First-principles data

## Bi₂S₂Se (Immm, orthorhombic), (100) facet, 12.2 Å film
HISS results
electron affinity: 3.71 eV

## SrCuAs, (11-20) film, about 8 Å thick (on the ordered crystal's own axes), with Sb for the outermost As
HISS results
electron affinity: 3.12 eV

## PtS₂, neutral S monovacancy in a sheet, 36-atom cell
HSE12 results
remark: doubtful
electron affinity: 4.76 eV

## ZrS₂Br₂, neutral S antisite on the Br site in a sheet, 30-atom cell
r2SCAN results
remark: doubtful
electron affinity: 5.83 eV

## HgCd₂SSe₂ (P3m1, trigonal), (112̄0) facet, 8.5 Å film
r2SCAN results
electron affinity: 4.42 eV

## Sc₂Te₃ (Immm, orthorhombic), (010) facet, 14.4 Å film
BEEF-vdW results
electron affinity: 4.64 eV

## CaHe₂ZrF₆ (Fm3̄m, cubic), (110) facet, 9.0 Å film
HSE12 results
electron affinity: 2.48 eV

## Ta₂CaO₆ (C2/m, monoclinic), (010) facet, 7.6 Å film
PBEsol results
electron affinity: 2.80 eV